Calculated properties

## orthorhombic TiWTa (Amm2)
r2SCAN results
D_calc: 13.61 g/cc
mean distance to the closest neighbouring atom: 2.762 Å
lattice parameter along the a axis: 3.229 Å
cell length b: 4.554 Å
c: 13.70 Å
mean bond length between the Ti site and its 8 nearest neighbours: 2.817 Å

## Re3S3Se2Te (P3m1)
rVV10 results
D_calc: 8.433 g/cc
mean distance to the closest neighbouring atom: 2.506 Å
lattice parameter along the a axis: 3.350 Å
c: 19.05 Å
mean bond length between the Re site and its 6 nearest neighbours: 2.530 Å

## CuSbTe2 (Pnma)
r2SCAN results
D_calc: 6.234 g/cc
mean distance to the closest neighbouring atom: 2.625 Å
lattice parameter along the a axis: 6.868 Å
cell length b: 4.286 Å
c: 15.94 Å
average first-shell bond length around the Te site: 2.617 Å

## orthorhombic MgHg4Se4Te (Imm2)
r2SCAN results
D_calc: 6.990 g/cc
mean distance to the closest neighbouring atom: 2.671 Å
lattice parameter along the a axis: 4.424 Å
cell length b: 4.426 Å
c: 30.82 Å
mean bond length between the Mg site and its 4 nearest neighbours: 2.682 Å